r2SCAN predicts that ordered Ba0.5Sr0.5Hf0.5Ti0.5O3 (Pmmm) has a Hf–neighbour distance averaged over the 6 closest atoms of 2.063 Å.
PBE predicts that the hcp Ni(0001) surface (t_film = 4.1 Å) has a workfunction of 5.02 eV. As measured, Ni (Fm-3m) has a work function of 5.2 eV (typical value).
PBE+D3 gives a slab cut parallel to the (110) plane of Al1 N1 (t ≈ 9 Å, outermost Al atoms replaced with Ga) an E_vac − E_CBM of 4.16 eV.
PBEsol predicts that As1 Ga2 In1 P1 Sb1 (P1) has a cell volume per atom of 25.3 Å³/atom.
PBE predicts that carbon incorporated on the nitrogen sublattice (C_N) in N2 O1 Si2 (Cmc21) (1-in-12 replacement) has a lattice constant a of 8.978 Å, a cell length b of 5.580 Å, a c of 4.935 Å, a mean dopant-site bond length (CN = 3) of 1.820 Å and a relative change in mean atomic volume of 1.437 %.
rVV10 gives neutral interstitial tellurium (Te_i) in Bi2 Mn1 Se2 Te2 (P1) (28 atoms per supercell, pure elements as reference) an energy of formation of 1.78 eV.
PET-MAD-S 1.6 (machine-learned potential) gives the C1 Ge2 Si2 Sn1(100) surface (Imm2) (t_film = 5.4 Å) a specific surface energy of 0.83 J/m2.
LDA predicts that spinel CdAl2O4 (Fd-3m) has a computed band gap of 2.88 eV.